Simulation summary

amorphous Al0.9In0.1O1.29N0.14 on GaN; dielectric-dependent PBE0 (remark: a learned potential made the glass); computed insulator gap 5.554 eV
4H-SiC/a-B₀.₉Al₀.₁O₁.₅ interface; dielectric-dependent PBE0 (remark: a learned potential made the glass); computed insulator gap 10.032 eV